DFT results

diamond cubic silicon (Fd-3m, no. 227), Sb–C defect pair (Sb_Si–Cᵢ), charge 0, Cs symmetry; PBEsol at r2SCAN's lattice; average C–Si bond length (3 bonds of the defect C, 64-site supercell, single k-point): 1.783 angstrom
Si2N2O (Cmc21), C on N's site next to a vacancy of O, charge 0, C1 symmetry; r²SCAN; interatomic distance d_C–Si from the defect C, averaged over 3 adjacent Si atoms: 1.827 angstrom; total magnetic moment (spin contribution): 1 μ_B